Simulation summary

| Formula | Case | Theory | Remark | Result |
|---|---|---|---|---|
| amorphous In-Ga mixed oxide with a molar In-to-Ga ratio of 2:1 | In atom (bonded to 5 O at 2.08 to 2.29 Å), sample 1, generated by quenching, no defect introduced | r2SCAN with semicore states | such values missed their lab check, which had only other elements; a learned potential made the glass | C_Q(¹¹⁵In) -222 MHz |
| non-crystalline In–Ga–Zn oxide with [In]:[Ga]:[Zn] = 5:1:3 | In atom (bonded to 6 O at 2.16 to 2.37 Å), sample 1, generated by quenching, no defect introduced | r²SCAN | such values missed their lab check, which had only other elements; a learned potential made the glass | C_Q(¹¹⁵In) -149 MHz; asymmetry ηQ of the quadrupole coupling tensor 0.69 |
| non-crystalline In–Ga–Zn oxide with [In]:[Ga]:[Zn] = 3:1:2 | In atom (bonded to 4 O and 1 H; to 5 O without the defect; 2.02 Å from the defect) at an O vacancy holding two H (charge 0; as two H on metals; the missing O was bonded to 4 In; nearest metals In at 1.9 Å, In at 2.2 Å, In at 2.4 Å, In at 2.4 Å and Ga at 3.4 Å) | HSE06 on r2SCAN geometries | such values missed their lab check, which had only other elements; a learned potential made the glass | C_Q(¹¹⁵In) 248 MHz |
| amorphous phase of InGaZnO₄ (3 K/ps quench) | In atom (bonded to 6 O; 3.47 Å from the defect) at interstitial H (charge -1; as H on metal; nearest metals Zn at 1.6 Å, Zn at 1.7 Å, Ga at 2.7 Å, In at 2.9 Å and In at 3.3 Å) | HSE06 on r2SCAN geometries | such values missed their lab check, which had only other elements; a learned potential made the glass; usually not the lowest form at this charge | C_Q(¹¹⁵In) -294 MHz |
| amorphous In-Zn oxide (In:Zn = 2:1) | In atom (bonded to 5 O and 1 H; to 6 O without the defect; 1.90 Å from the defect) at an O vacancy holding one H (charge -1; as H on metal; the missing O was bonded to 3 In and 1 Zn; nearest metals Zn at 1.8 Å, In at 1.8 Å, In at 2.2 Å, Zn at 2.9 Å and In at 3.2 Å) | LAK on r2SCAN geometries | such values missed their lab check, which had only other elements; a learned potential made the glass; it may ionize in a larger cell; metals trap two of the electrons, and in HSE06 such forms are almost never as stable as charge +1 | C_Q(¹¹⁵In) 123 MHz |
| non-crystalline In–Ga–Zn oxide with [In]:[Ga]:[Zn] = 2:1:2 | In atom (bonded to 6 O; 3.83 Å from the defect) at an O vacancy holding two H (charge +2; as one H on metal and a hydroxyl; the missing O was bonded to 2 In, 1 Ga and 1 Zn; nearest metals Zn at 1.9 Å, In at 2.2 Å, Ga at 2.4 Å, In at 2.6 Å and Zn at 3.2 Å) | HSE06 on r2SCAN geometries | such values missed their lab check, which had only other elements; a learned potential made the glass | C_Q(¹¹⁵In) 212 MHz |
| non-crystalline In–Ga–Zn oxide with [In]:[Ga]:[Zn] = 3:2:1 | In atom (bonded to 6 O; 3.52 Å from the defect) at interstitial H (charge -1; as a hydroxyl; nearest metals Ga at 2.4 Å, Zn at 2.6 Å, In at 2.7 Å, Ga at 2.8 Å and In at 2.9 Å) | r²SCAN | such values missed their lab check, which had only other elements; a learned potential made the glass; it may ionize in a larger cell; metals trap two of the electrons, and in HSE06 such forms are almost never as stable as charge +1; the sign means little, as η is near 1 | C_Q(¹¹⁵In) -274 MHz; asymmetry ηQ of the quadrupole coupling tensor 0.99 |
| In₂O₃ with an amorphous structure | In atom (with a share of the trapped electrons; neighbours O at 2.07, 2.13, 2.14 and 2.40 Å; nearest metal In at 2.85 Å; 2.9 Å from the defect) at interstitial H (charge -1; as a hydroxyl; nearest metals In at 2.7 Å, In at 2.8 Å, In at 2.9 Å, In at 3.0 Å and In at 3.1 Å) | LAK on r2SCAN geometries | such values missed their lab check, which had only other elements; a learned potential made the glass; it may ionize in a larger cell; metals trap two of the electrons, and in HSE06 such forms are almost never as stable as charge +1 | C_Q(¹¹⁵In) 343 MHz; asymmetry ηQ of the quadrupole coupling tensor 0.29 |
| amorphous In-Zn mixed oxide with a molar In-to-Zn ratio of 1:1 | In atom (bonded to 5 O and 1 H; to 5 O without the defect; 2.09 Å from the defect) at interstitial H (charge -1; as H on metal; nearest metals Zn at 1.6 Å, In at 2.1 Å, In at 2.3 Å, Zn at 2.6 Å and Zn at 3.1 Å) | HSE06 on r2SCAN geometries | such values missed their lab check, which had only other elements; a learned potential made the glass; usually not the lowest form at this charge; includes a lasting rearrangement of the glass | C_Q(¹¹⁵In) 262 MHz |
| amorphous In-Ga-Zn oxide (In:Ga:Zn = 2:3:1) | In atom (bonded to 6 O; to 5 O without the defect; 2.76 Å from the defect) at interstitial H (charge -1; as a hydroxyl; nearest metals Zn at 2.5 Å, Ga at 2.6 Å, In at 2.8 Å, In at 2.9 Å and In at 3.0 Å) | LAK on r2SCAN geometries | such values missed their lab check, which had only other elements; a learned potential made the glass; metals trap two of the electrons, and in HSE06 such forms are almost never as stable as charge +1; includes a lasting rearrangement of the glass | C_Q(¹¹⁵In) -111 MHz |
| non-crystalline In–Ga–Zn oxide with [In]:[Ga]:[Zn] = 1:2:1 | In atom (bonded to 6 O at 2.11 to 2.30 Å), sample 1, generated by quenching, no defect introduced | r2SCAN with semicore states | such values missed their lab check, which had only other elements; a learned potential made the glass | C_Q(¹¹⁵In) -99 MHz |
| amorphous In-Ga mixed oxide with a molar In-to-Ga ratio of 3:1 | In atom (bonded to 5 O; to 6 O without the defect; 2.60 Å from the defect) at interstitial H (charge -1; as a hydroxyl; nearest metals In at 2.6 Å, In at 2.7 Å, In at 2.8 Å, In at 2.9 Å and In at 3.1 Å) | LAK on r2SCAN geometries | such values missed their lab check, which had only other elements; a learned potential made the glass; it may ionize in a larger cell; metals trap two of the electrons, and in HSE06 such forms are almost never as stable as charge +1 | C_Q(¹¹⁵In) 305 MHz |
| amorphous In-Ga-Zn oxide (In:Ga:Zn = 4:1:1) | In atom (bonded to 6 O; 3.83 Å from the defect) at an O vacancy (charge 0; the missing O was bonded to 3 In and 1 Zn; nearest metals In at 1.9 Å, In at 2.0 Å, In at 2.4 Å, Zn at 2.7 Å and Ga at 3.6 Å) | LAK on r2SCAN geometries | such values missed their lab check, which had only other elements; a learned potential made the glass; it may ionize in a larger cell | C_Q(¹¹⁵In) 181 MHz |
| amorphous In-Zn mixed oxide with a molar In-to-Zn ratio of 1:2 | In atom (bonded to 5 O; to 6 O without the defect; 3.17 Å from the defect) at an O vacancy holding one H (charge +1; as H on metal; the missing O was bonded to 3 In and 1 Zn; nearest metals Zn at 2.1 Å, In at 2.1 Å, In at 2.6 Å, In at 3.1 Å and In at 3.2 Å) | r²SCAN | such values missed their lab check, which had only other elements; a learned potential made the glass | C_Q(¹¹⁵In) 264 MHz; asymmetry ηQ of the quadrupole coupling tensor 0.65 |
| non-crystalline In–Ga–Zn oxide with [In]:[Ga]:[Zn] = 10:1:1 | In atom (bonded to 5 O; 3.78 Å from the defect) at an O vacancy (charge 0; the missing O was bonded to 3 In; nearest metals In at 1.9 Å, In at 2.0 Å, In at 2.3 Å, In at 3.5 Å and In at 3.8 Å) | r²SCAN | such values missed their lab check, which had only other elements; a learned potential made the glass; it may ionize in a larger cell | C_Q(¹¹⁵In) 225 MHz; asymmetry ηQ of the quadrupole coupling tensor 0.64 |
| non-crystalline In–Ga–Zn oxide with [In]:[Ga]:[Zn] = 1:3:2 | In atom (bonded to 5 O; 3.77 Å from the defect) at an O vacancy holding one H (charge -1; as H on metal; the missing O was bonded to 3 Ga; nearest metals Ga at 1.4 Å, In at 2.1 Å, Zn at 2.4 Å, Ga at 3.3 Å and Ga at 3.4 Å) | r²SCAN | such values missed their lab check, which had only other elements; a learned potential made the glass; metals trap two of the electrons, and in HSE06 such forms are almost never as stable as charge +1 | C_Q(¹¹⁵In) -299 MHz; asymmetry ηQ of the quadrupole coupling tensor 0.48 |
| non-crystalline In–Ga–Zn oxide with [In]:[Ga]:[Zn] = 4:2:3 | In atom (bonded to 6 O at 2.14 to 2.32 Å), sample 1, generated by quenching, no defect introduced | r²SCAN | such values missed their lab check, which had only other elements; a learned potential made the glass | C_Q(¹¹⁵In) 186 MHz; asymmetry ηQ of the quadrupole coupling tensor 0.44 |
| non-crystalline In–Ga–Zn oxide with [In]:[Ga]:[Zn] = 3:1:1 | In atom (bonded to 5 O; to 6 O without the defect; 3.54 Å from the defect) at an O vacancy (charge +2; the missing O was bonded to 2 In, 1 Ga and 1 Zn; nearest metals Zn at 2.1 Å, In at 2.5 Å, In at 2.5 Å, Ga at 2.7 Å and In at 3.5 Å) | LAK on r2SCAN geometries | such values missed their lab check, which had only other elements; a learned potential made the glass; includes a lasting rearrangement of the glass | C_Q(¹¹⁵In) -169 MHz |
| amorphous In-Ga oxide (In:Ga = 1:1) | In atom (bonded to 5 O; 3.44 Å from the defect) at an O vacancy holding one H (charge +1; as H on metal; the missing O was bonded to 3 In; nearest metals In at 2.0 Å, In at 2.2 Å, In at 2.5 Å, Ga at 3.4 Å and In at 3.4 Å) | r²SCAN | such values missed their lab check, which had only other elements; a learned potential made the glass | C_Q(¹¹⁵In) 378 MHz; asymmetry ηQ of the quadrupole coupling tensor 0.56 |
| amorphous In-Ga-Zn oxide (In:Ga:Zn = 1:1:2) | In atom (with a share of the trapped electrons; neighbours O at 2.11, 2.21, 2.31 and 2.52 Å; nearest metal Ga at 2.56 Å; 3.98 Å from the defect) at interstitial H (charge -1; as a hydroxyl; nearest metals Ga at 2.5 Å, In at 2.7 Å, Ga at 2.8 Å, In at 3.0 Å and Zn at 3.1 Å) | HSE06 on r2SCAN geometries | such values missed their lab check, which had only other elements; a learned potential made the glass; the structure isn't a minimum in HSE06; metals trap two of the electrons, and in HSE06 such forms are almost never as stable as charge +1; includes a lasting rearrangement of the glass | C_Q(¹¹⁵In) -398 MHz; asymmetry ηQ of the quadrupole coupling tensor 0.14 |
| amorphous In-Zn mixed oxide with a molar In-to-Zn ratio of 5:1 | In atom (bonded to 5 O; 3.44 Å from the defect) at an O vacancy holding one H (charge +1; as H on metal; the missing O was bonded to 3 In; nearest metals In at 2.1 Å, In at 2.3 Å, In at 2.5 Å, In at 3.1 Å and In at 3.2 Å) | LAK on r2SCAN geometries | such values missed their lab check, which had only other elements; a learned potential made the glass | C_Q(¹¹⁵In) -237 MHz |
| non-crystalline In–Ga–Zn oxide with [In]:[Ga]:[Zn] = 2:1:1 | In atom (bonded to 5 O; 3.82 Å from the defect) at an O vacancy holding one H (charge +1; as H on metal; the missing O was bonded to 3 In and 1 Zn; nearest metals Zn at 1.9 Å, In at 2.2 Å, In at 2.4 Å, In at 2.6 Å and In at 3.5 Å) | LAK on r2SCAN geometries | such values missed their lab check, which had only other elements; a learned potential made the glass | C_Q(¹¹⁵In) -178 MHz |